Simulation summary

Q: What does r2SCAN give for the (001) surface of ZrSnS3 (Pnma)?
A: The specific surface energy is 0.09 J/m².

Q: What does r2SCAN give for the (31-2) Co5 Mo6 Si7 surface (#12) (no spin)?
A: The specific surface energy is 2.66 J/m².

Q: What does r2SCAN give for the (110) As1 Na1 Sr1 surface (#129)?
A: The specific surface energy is 0.57 J/m².

Q: What does r2SCAN give for the (20-21) 2H delafossite silver aluminate surface (remark: may be polar)?
A: The specific surface energy is 1.27 J/m².

Q: What does r2SCAN give for the (310) As1 Li1 Se2 surface (#9)?
A: The specific surface energy is 0.20 J/m².

Q: What does r2SCAN give for the (010) In2 O7 Ti2 surface (#12)?
A: The specific surface energy is 1.17 J/m².

Q: What does r2SCAN give for the (331) half-Heusler MgNiSb surface (no spin)?
A: The specific surface energy is 1.13 J/m².

Q: What does r2SCAN give for the (11-22) chromium nitride surface (#187)?
A: The specific surface energy is 1.65 J/m².

Q: What does r²SCAN+rVV10 give for the (13-3) K5 Te12 Ti6 surface (#12)?
A: The specific surface energy is 0.30 J/m².

Task: estimate the r²SCAN+rVV10 result for the (001) Bi4 In3 Li1 Zn1 surface (#111).
Answer: specific surface energy 0.48 J/m²

Task: estimate the r2SCAN result for the (110) surface of Fe2NiGa4 (I4/mmm).
Answer: specific surface energy 1.40 J/m²

Q: What does r2SCAN give for the (100) Al1 Ir1 Mn3 surface (#19)?
A: The specific surface energy is 1.95 J/m².